First-principles data

With HSE, we obtain for interstitial H near the interface of SiO2 on relaxed Si0.25Ge0.75(001) (in a-SiO2, 1.0 Å from interface 2, nearest neighbours 1 Ge + 1 Si (q = +1) and 1 Si (q = -1)) (remark: one site in one model; its depth differs with its charge) a net magnetic moment (spin only) in charge state -1 of 0.00 Bohr magnetons, a shortest interatomic distance from the H atom to a bonded neighbour, Si, charge state -1 of 1.485 Å and a Q(H) from IAO analysis, charge state -1 of -0.20 e. With r²SCAN+rVV10, we obtain for polar orthorhombic (Pca21) ZrO2 with Al on 3.12% of the cation sites and Cl on 1.56% of the anion sites (stress-free, one quasi-random Zr31AlO63Cl cell, uniform polarization reversal through the tetragonal structure) an average relative displacement of anions and cations on polarization reversal of 0.496 Å and an average effective charge carried by an anion during switching of -1.94 e. With r²SCAN, we obtain for an Al dangling bond (backed by three N) with added H near the interface of Si3N4 on the polar faces of Al0.25Ga0.75N (0.7 Å into the Al0.25Ga0.75N from interface 1, the metal face, (0001), of Al0.25Ga0.75N against Si3N4) (remark: one site in one model; a lower structure may be missing; a form with H as a separate proton is probably lower; not checked against measurements) a binding energy Eb referenced to an isolated H atom, positive for a bound state, with the defect charge unchanged at 0 of 3.65 eV and an Eb vs. free H atom (EF = EV of Al0.25Ga0.75N, positive when bound) of 1.13 eV. Calculations on a vanadium-for-Zn substitution in sphalerite (zinc monosulfide) (most stable configuration of each charge state) with r²SCAN (remark: not checked against measurements) yield a V_rel (q = +1, EF = VBM) of 5.4 Å^3, a defect relaxation volume in charge state +1 at EF = E_CBM of 14.7 Å^3, a linear strain dependence of the formation energy under in-plane biaxial tension on (001), defect charge +1, Fermi level pinned at the valence band edge of -21 meV/% and a strain derivative of the defect formation energy under uniaxial tension along [110], charge state +1, Fermi level at the VBM of -11 meV/%. Calculations on an O atom (of a hydroxyl; neighbours Zn at 1.97 Å (which has 4 O), Zn at 2.01 Å (4 O), Zn at 2.06 Å (4 O); H at 1.006 Å; 1.01 Å from the defect) at interstitial H (charge +1; as a hydroxyl; nearest metals Zn at 2.2 Å, Zn at 2.3 Å, Zn at 2.4 Å, Zn at 2.5 Å and Zn at 2.6 Å) in amorphous In-Zn oxide (In:Zn = 1:5) with LAK on r²SCAN geometries (remark: such values missed their lab check; a learned potential made the glass) yield a ¹⁷O quadrupolar coupling constant C_Q of -3.53 MHz and an asymmetry ηQ of the quadrupole coupling tensor of 0.43. With r²SCAN+rVV10 on rescaled PBEsol geometries, we obtain for the (3-1-20) surface of Co (space group P63/mmc) (unreconstructed, terrace ending in a close pair of planes, vicinal to (10-10), lowest-energy edge termination in PBEsol, whose least coordinated atom is Co with 7 neighbours) (remark: not checked against measurements) a work function Φ of 4.60 eV. In the lab, Co (hcp, P63/mmc) shows a work function of 5 eV. Calculations on TiO2 in the anatase structure with 1 Ti vacancy accompanying 4 Ti-site Sb per 16 formula units (space group P1, fully optimized lattice, most stable atomic arrangement found) with r²SCAN+rVV10 (remark: not checked against measurements) yield an ECoN(Sb) of 5.9, a maximum atomic displacement of Sb relative to its ideal position of 0.08 Å and a maximum atomic displacement of O relative to its ideal position of 0.39 Å. Calculations on a P4mm PbZr0.5Ti0.5O3(001) slab between two SrO-terminated SrVO3(001) electrodes held at the same potential (17 cation layers thick, (Zr,Ti)O2-terminated, ordered alloy, cubic perovskite SrVO3 electrodes strained to the film, abrupt single-domain model) with spin-polarized r²SCAN+rVV10 on geometries relaxed without spin (remark: the same calculation in HSE06 missed its lab check; sensitive to spin; carriers spilled into the film in r2SCAN+rVV10, so barriers and fields reflect a pinned band edge, not the interface) yield an electron injection barrier at the electrode from which the polarization points away of 1.77 eV, an n-type SBH (polarization into the interface) of -0.34 eV, a Schottky barrier for holes ΦBp (P away from the contact) of 1.07 eV and a p-type Schottky barrier with polarisation pointing towards the interface of 3.18 eV. Calculations on a C-for-Al substitution (C_Al) in Al2AsSb (space group P-4m2) (ordered alloy) with r²SCAN+rVV10 with HSE06 band edges (remark: spin-orbit coupling matters here, and is left out; this method missed its lab check) yield a (+1/0) defect level above the top of the valence band of 0.81 eV, a donor ionization energy (+1/0) of 0.52 eV, an acceptor ionization energy (0/-1) of 1.17 eV and a (0/-1) defect level below the bottom of the conduction band of 0.17 eV. Calculations on a Zr-for-Hf substitution adjacent to a Si-for-Hf substitution (Zr_Hf–Si_Hf) in ferroelectric orthorhombic hafnium(IV) oxide (charge -1, spin 1/2, about C1 symmetry, nucleus: Zr with 7 O at 2.06 to 2.26 Å, part of the defect, 3.26 Å from the atom with the most spin) with r²SCAN on HSE06 geometries (remark: the electron may be partly the host's own; the isotropic part lacks core polarization; in a test radical the isotropic part was over 25% off the all-electron value) yield an anisotropic component (A∥ − A_iso)/2 of the ⁹¹Zr hyperfine tensor of 0.15 MHz. Calculations on gaseous SiH3(CF3) (name: (trifluoromethyl)silane) with binary-encounter-Bethe (BEB) theory on Hartree-Fock orbitals with an ωB97M-V threshold (remark: this method missed its lab check) yield a σ_max (total electron-impact ionization) of 7.89 Å². With RPBE + Boltzmann transport, we obtain for α-WB (space group I41/amd) (remark: the same calculation in r2SCAN missed its lab check) a ρa(295 K), phonon-limited of 15.4 micro-ohm cm, a phonon-limited electrical resistivity along c at 295 K of 21.1 micro-ohm cm and a direction-averaged phonon-limited resistivity at 295 K of 16.9 micro-ohm cm. With HSE06 on r²SCAN geometries, we obtain for an O atom (bonded to 4 In; 2.70 Å from the defect) at an O vacancy with one H 3.7 Å away (charge -1; as H on metal; the missing O was bonded to 3 In; the metals nearest to the vacant site are In at 1.9 Å, In at 2.0 Å, In at 2.4 Å, In at 2.7 Å and Zn at 4.0 Å) in amorphous In-Zn oxide (In:Zn = 5:1) (remark: such values missed their lab check; a learned potential made the glass; the structure isn't a minimum in HSE06; it may ionize in a larger cell; metals trap two of the electrons, and in HSE06 such forms are almost never as stable as charge +1) a ¹⁷O quadrupolar coupling constant C_Q of -2.76 MHz. Calculations on the gas-phase ion-pair formation e⁻ + Cu(OH)(iPr-amd) → Cu(iPr-amd)⁺ + OH⁻ + e⁻ (iPr-amd: N,N'-diisopropylacetamidinato) with r²SCAN-D4//ωB97X-D3(BJ) (remark: not checked against measurements) yield an Eth (thermochemical, 0 K) of 8.47 eV. Calculations on the aqueous equilibrium [Fe(C2H8N2)2(H2O)2]³⁺ + C2H8N2 ⇌ [Fe(C2H8N2)3]³⁺ + 2 H2O (ligand, in any protonation state: ethylenediamine) with r²SCAN-D4/SMD//B3LYP-D4 with 12 explicit outer waters (remark: the same calculation in ωB97M-V/SMD missed its lab check; the method's mean absolute error on like measurements is 2.9 log units; a structure keeps a stray imaginary mode) yield a log10 of the stability constant at 25 °C of 10.6. Calculations on the C54-TiSi2(111) surface step SiH3Cl(a) → SiH2Cl(a) + H(a) (Si-terminated, 3.7 N(CH3)2/nm² preadsorbed) (simulation cell of 1.36 nm² in the surface plane) with r²SCAN+rVV10//rev-vdW-DF2 (remark: the same calculation in rev-vdW-DF2 missed its lab check on clean surfaces' barriers; the layer rearranges into a higher form than its reference, and a lower one may exist; no saddle, as the path falls straight to the products) yield an energy of the highest point on the proposed reaction path with respect to the isolated adsorbed products of 0.24 eV. Calculations on the aqueous cleavage of the B-O bond of B(OH)F-OSi(OH)3 (a cluster model of borosilicate glass) by HO2⁻ (keeping its O-O bond) (associative pathway, 3 additional explicit waters, etchant concentration 1 mol/L) with ωB97M-V/SMD//B3LYP-D4 (remark: this method missed its lab check) yield an activation free energy at 25 °C (largest rise from the reactants or any earlier minimum) of 80.9 kJ/mol and a decadic logarithm of the Eyring–Polanyi rate per bond in s⁻¹ at 25 °C with etchant at 1 mol dm⁻³ of -1.4. Calculations on As on Ga's site with added H near the interface of Al2O3 on As-terminated In0.5Ga0.5As(001) (interface 1 (Al2O3 on the upper As-terminated In0.5Ga0.5As(001) face), 2.3 Å into the In0.5Ga0.5As) with r²SCAN (remark: one site in one model; not checked against measurements) yield a H dissociation energy to an interstitial site 9.1 Å into In0.5Ga0.5As, EF at EV of In0.5Ga0.5As (positive if bound) of 1.00 eV, an Eb (positive = bound) vs. H_i at 9.1 Å depth in In0.5Ga0.5As, EF = (EV + EC)/2 of In0.5Ga0.5As of 1.01 eV and a binding energy (positive if bound) relative to interstitial H 9.1 Å into the In0.5Ga0.5As, Fermi level at the CBM of In0.5Ga0.5As of 1.01 eV. With HSE, we obtain for an In-site vacancy adjacent to a W-for-In substitution (V_In–W_In) in bixbyite diindium trioxide (charge +1, spin 1/2, on the In site with 6 O at a mean 2.18 Å and the In site with 6 O at a mean 2.19 Å, about C1 symmetry, nucleus: In with 6 O at 2.07 to 2.30 Å, 2.3 Å from the atom with the most spin) (remark: this charge is never the stable one; the isotropic part lacks core polarization) a ¹¹⁵In isotropic hyperfine constant of -147 MHz and a b(¹¹⁵In) (A∥ = a + 2b) of -1.83 MHz. Calculations on an O atom (neighbours Ga at 1.86 Å (which has 4 O), Zn at 1.97 Å (4 O), Zn at 2.01 Å (4 O), Zn at 2.34 Å (4 O); 1.54 Å from the defect) at an O vacancy (charge +2; the missing O was bonded to 2 Ga and 2 Zn; nearest metals Zn at 1.6 Å, Zn at 2.1 Å, Ga at 2.4 Å, Ga at 2.9 Å and Zn at 3.1 Å) in amorphous Ga-Zn oxide (Ga:Zn = 1:2) (1 eV broadening, energy scale calibrated to ZnO's measured peak) with r²SCAN with half a core hole (remark: such values missed their lab check; a learned potential made the glass; includes a lasting rearrangement of the glass) yield an O K-edge absorption onset at a cross section of 0.25 Mb of 532.31 eV, an E_centroid (O K-edge XAS, 528–548 eV) of 538.75 eV, an O K-edge XANES peak energy (peak 1 of 3) of 534.5 eV, an energy position of oxygen K-edge XANES peak 2 of 3 of 537.5 eV and an O K-edge XAS peak energy E_peak (3rd of 3) of 541.9 eV. With r²SCAN on HSE06 geometries, we obtain for an Os-for-Ti substitution (Os_Ti) in rutile titanium(IV) oxide (charge +3, spin 1/2, about D2h symmetry, nucleus: Ti with 6 O at 1.91 to 2.09 Å, 3.64 Å from the atom with the most spin, mean of 4 alike) an integrated spin magnetization in the atom's Voronoi volume of 0.007 electrons. With PW6B95-D3(BJ)//ωB97X-D3(BJ), we obtain for NbCl5 + PH3 → Nb(PH2)Cl4 + HCl (gas-phase protonolysis) (remark: the same calculation in ωB97M-V missed its lab check on activation energies) a Δ‡H at 298 K (singlet PES, referenced to separated reactants) of 78.4 kJ/mol. Calculations on cleavage through a sheet of Mn on Mo sites in the (100) plane of Mo (space group Im-3m) (2.52 Mn per nm² or 1 per 4 primitive cells of the plane, neutral cell, cut between atomic planes 1.58 Å apart) with r²SCAN (remark: r2SCAN probably overstates the clean faces' magnetism) yield a traction at a rigid opening displacement of 0.25 Å of 28.3 GPa, a traction at a rigid opening displacement of 0.45 Å of 38.0 GPa, a traction at a rigid opening displacement of 0.65 Å of 40.2 GPa, a traction at a rigid opening displacement of 0.9 Å of 37.2 GPa, a traction at a rigid opening displacement of 1.4 Å of 25.6 GPa and a traction at a rigid opening displacement of 2.2 Å of 11.9 GPa. With r²SCAN+rVV10, we obtain for the Ag interstitial (Ag_i) in α-diarsenic tritelluride (space group C2/m) a shortest Ag–As separation, defect charge +1 of 2.65 Å. Calculations on the substitutional-interstitial Mg-O pair (Mg on the Ru site) in elemental ruthenium (space group P63/mmc) (96-site supercell, pair distance 1.79 Å, no shared host neighbors, O coordinated to 3 Ru) with r²SCAN yield a nearest O–Ru separation of 1.91 Å. Calculations on a Pd-for-Ga substitution (Pd_Ga) in beta-gallium sesquioxide (space group C2/m) (charge 0, spin 1/2, on the Ga site with 6 O at a mean 2.00 Å, about C1 symmetry, nucleus: O with 2 Ga at 1.84 to 1.95 Å and 1 Pd at 2.02 Å, 2.02 Å from the atom with the most spin) with HSE yield an isotropic hyperfine parameter a for ¹⁷O of -22.4 MHz, an electron–nuclear dipolar coupling constant T for ¹⁷O (A∥ = A_iso + 2T) of -5.42 MHz, an oxygen-17 quadrupole coupling constant (QCC) of 6.76 MHz, an asymmetry of the EFG tensor of 0.50, an integrated spin magnetization in the atom's Voronoi volume of 0.028 electrons and a local s-channel spin population (PAW-sphere projection) of 0.003 electrons. Calculations on a C_3≡N configuration, N substituting for the dangling-bond Si, near the SiO2/4H-SiC(11-20) interface (distance 0.8 Å from interface 2 into 4H-SiC) with HISS (remark: one site in one model; not checked against measurements) yield a passivation reaction energy (negative if exothermic) exchanging atoms with N2 molecules and Si (Fermi level at mid-gap of 4H-SiC) of 2.57 eV. Calculations on an O atom (bonded to 3 Ga; 3.31 Å from the defect) at an O vacancy (charge +2; the missing O was bonded to 1 In and 1 Ga; nearest metals In at 2.3 Å, Zn at 2.9 Å, Ga at 3.1 Å, In at 3.2 Å and In at 3.3 Å) in InGaZnO4 quenched into the amorphous state at 3 K ps⁻¹ with r²SCAN (remark: not checked against measurements; a learned potential made the glass; includes a lasting rearrangement of the glass; without the cell's charged background, about 0.2 eV higher per unit of positive charge; with the core hole its sign may differ) yield an initial-state O 1s core-level binding energy shift relative to the O average in the defect-free film of 0.26 eV and an initial-state O 1s core-level shift (CLS) from the same atom's binding energy in the pristine structure of 0.02 eV. With r²SCAN+rVV10, we obtain for the etch step (*O)2Si(OH)2 + H2O(g) → (*O)Si(OH)3 + *OH (H2O breaking the Si-O back bond; once the site has reacted with 1 H2O) on (101) α-cristobalite SiO2 bearing 4.9 NH2 groups per nm² (periodic slab with a lateral area of 1.63 nm²) (remark: the surface is metastable, as it has a lower form) a zero-point energy term ΔZPE in the reaction barrier from the adsorbed state of -0.06 eV, a ZPE(TS) − ZPE(separated reactants) of 0.05 eV, a ΔZPE_ads (before reaction) of 0.11 eV and a change in zero-point energy from the separated reactants to the product of 0.10 eV. Calculations on the reaction Si-O + HF → Si-F + H-O of one molecule with one Si-O bond in amorphous-phase Y2Si2O7 (at one 1.65 Å bond selected for low product energy, attacked Si coordinated by 4 O, leaving O by 1 Si and 2 Y, its other bonds at 92° and 122° to the breaking bond) with PBE0-D3(BJ) on r²SCAN+rVV10 geometries (remark: a learned potential made the glass; the molecule falls apart with no barrier) yield a theoretical Eg (supercell, Γ, product state) of 6.67 eV. With PBEsol on rescaled r²SCAN geometries, we obtain for the Cl interstitial (Cl_i) in dititanium nitride (space group P42/mnm) (energetically most favorable site, gaseous Cl2 as the Cl reservoir) (remark: not checked against measurements; the lowest interstitial has a host atom off its site, which may take a high barrier to reach; in the undisturbed crystal it would dissolve less, bind to vacancies more strongly and perhaps move faster) an energy of solution ΔE_sol (ZPE not included) of 1.30 eV and a solution energy with zero-point vibrational energy (ZPVE) evaluated at the r2SCAN level of 1.35 eV. With HSE06 on r²SCAN geometries, we obtain for a Ga atom (bonded to 5 O; 3.90 Å from the defect) at an O vacancy with one H 2.1 Å away (charge -1; as H on metal; the missing O was bonded to 1 In and 2 Ga; the metals nearest to the vacant site are Ga at 1.6 Å, Ga at 1.6 Å, In at 2.3 Å, Ga at 3.5 Å and Ga at 3.8 Å) in non-crystalline In–Ga–Zn oxide with [In]:[Ga]:[Zn] = 2:3:1 (remark: such values missed their lab check; a learned potential made the glass; metals trap two of the electrons, and in HSE06 such forms are almost never as stable as charge +1) a ⁷¹Ga quadrupolar coupling constant C_Q of -37.1 MHz.